First-principles data

* reduced-density amorphous InGaZnO4 (ρ = 5.53 g cm⁻³), O atom (bonded to 2 Ga and 2 Zn at 1.90 to 2.18 Å), defect-free, quenched sample 2: LAK on r2SCAN geometries (remark: such values missed their lab check; a learned potential made the glass) C_Q(¹⁷O) -3.21 MHz
* amorphous SiO2 surface bearing 4.1 OH groups per nm², reaction O-H* + HfCp(NMe2)3 → O-Hf(C5H5)(NMe2)2* + HNMe2 (HfCp(NMe2)3 = (cyclopentadienyl)tris(dimethylamido)hafnium) at a full inhibitor layer of butylphosphonic acid (bound by BuPO3H2 + OH* → PC4H10O3* + H2O; 3.4 per nm²), less one molecule per cell,, 1.45 nm² cell, gas at 10 Pa: transition-state theory on ωB97M-V//r2SCAN+rVV10 (remark: not checked against measurements; a spectator ligand has slipped on or left its metal; one patch of a glass that a learned potential made; the slab has a lower form; with estimated vibrations) log10 of the net rate per site in s⁻¹ at 150 °C, ignoring competing reactions -6.2, log10 of the net rate per site in s⁻¹ at 250 °C, ignoring competing reactions -6.0, log10 of the net rate per site in s⁻¹ at 350 °C, ignoring competing reactions -5.8
* clean Ru(0001), reaction Ru(EtCp)(NC4H4) → Ru(EtCp)* + NC4H4* (Ru(EtCp)(NC4H4) = (ethylcyclopentadienyl)(pyrrolyl)ruthenium) at a full inhibitor layer of acetic acid (bound by AcOH → C2H3O2* + ½ H2; 7.6 per nm²), less one molecule per cell,, 1.57 nm² cell: optB88-vdW//r2SCAN+rVV10 (remark: not checked against measurements; a surface atom is drawn up, over an unknown barrier; an inhibitor lifts off the surface, over an unknown barrier; from a constrained structure, not a true saddle; includes a rearrangement of the surface; the inhibitors move aside, over an unknown barrier) TS energy relative to separated reactants 6.31 eV, activation energy from the adsorbed state 7.09 eV, TS energy on the inhibited surface relative to that on the uninhibited surface, each at its best site 9.45 eV
* H2O* + Br* → HBr* + OH* on Mo(110): optB88-vdW//rev-vdW-DF2 (remark: the same calculation in rev-vdW-DF2 missed its lab check) E_a relative to separately adsorbed reactants 1.31 eV
* free-standing (001) slab of tetragonal (P42/nmc) HfO2 with 8 cation layers, indexed on a 3.6 × 3.6 × 5.2 Å cell, with 2 H2O taken up on each face per 25 Å² cell: r2SCAN+rVV10 (remark: not checked against measurements; it may have no barrier to the lower form; only metastable) mean Bader charge of the cations in cation layer 1, counted inward from the surface and averaged over the two faces 2.69 e, mean Bader charge of the cations in cation layer 2, counted inward from the surface and averaged over the two faces 2.67 e, mean Bader charge of the cations in cation layer 3, counted inward from the surface and averaged over the two faces 2.68 e, mean Bader charge of the cations in cation layer 4, counted inward from the surface and averaged over the two faces 2.68 e